Computed values

Within r2SCAN, MnFe2Ge (F-43m, no. 216) is found to have an optical dielectric constant (real part, 633 nm) of 0.61 and an imaginary relative permittivity (2nk) at 633 nm of 18.
Within r2SCAN, AlZn6PtBa2 (R-3m, no. 166) is found to have an optical dielectric constant (real part, 633 nm) of -6.1 and an imaginary relative permittivity (2nk) at 633 nm of 20.
BiGaZn (F-43m, no. 216) was studied in r2SCAN, where its optical dielectric constant (real part, 633 nm) equals -26 and its imaginary relative permittivity (2nk) at 633 nm equals 24.
Within r2SCAN, niobium diantimonide (I4/mcm, no. 140) is found to have an optical dielectric constant (real part, 633 nm) of 14 and an imaginary relative permittivity (2nk) at 633 nm of 22.
Within r2SCAN, FeVTi2 (P4/mmm, no. 123) is found to have an optical dielectric constant (real part, 633 nm) of 5.2 and an imaginary relative permittivity (2nk) at 633 nm of 27.
Within r2SCAN, LaPtSn3 (Cmmm) is found to have an optical dielectric constant (real part, 633 nm) of 3.9 and an imaginary relative permittivity (2nk) at 633 nm of 20.
TlHo (Pm-3m, no. 221) was studied in r2SCAN, where its optical dielectric constant (real part, 633 nm) equals -5.4 and its imaginary relative permittivity (2nk) at 633 nm equals 26.
NbTiB3 (Cmcm, no. 63) was studied in r2SCAN, where its optical dielectric constant (real part, 633 nm) equals 3.3 and its imaginary relative permittivity (2nk) at 633 nm equals 21.
FeMnVTi (P4mm, no. 99) was studied in r2SCAN, where its optical dielectric constant (real part, 633 nm) equals 3.3 and its imaginary relative permittivity (2nk) at 633 nm equals 19.
Within r2SCAN, Au4La (I4/mmm, no. 139) is found to have an optical dielectric constant (real part, 633 nm) of -13 and an imaginary relative permittivity (2nk) at 633 nm of 16.
Ir2Sr (P63/mmc, no. 194) was studied in r2SCAN, where its optical dielectric constant (real part, 633 nm) equals -5.5 and its imaginary relative permittivity (2nk) at 633 nm equals 27.
Within r2SCAN, RhSbO4 (Cmmm) is found to have an optical dielectric constant (real part, 633 nm) of 7.5 and an imaginary relative permittivity (2nk) at 633 nm of 1.2.
Within r2SCAN+rVV10, Ag2SbS3 (Imm2, no. 44) is found to have an optical dielectric constant (real part, 633 nm) of 4.4 and an imaginary relative permittivity (2nk) at 633 nm of 2.3.
CaLa2PdIn3Ge2 (Amm2) was studied in r2SCAN, where its optical dielectric constant (real part, 633 nm) equals 2.7 and its imaginary relative permittivity (2nk) at 633 nm equals 25.
Within r2SCAN, zirconium silicon selenide (P4/nmm, no. 129) is found to have an optical dielectric constant (real part, 633 nm) of 11 and an imaginary relative permittivity (2nk) at 633 nm of 11.
Rh4MgSc3 (R-3m, no. 166) was studied in r2SCAN, where its optical dielectric constant (real part, 633 nm) equals -6.3 and its imaginary relative permittivity (2nk) at 633 nm equals 12.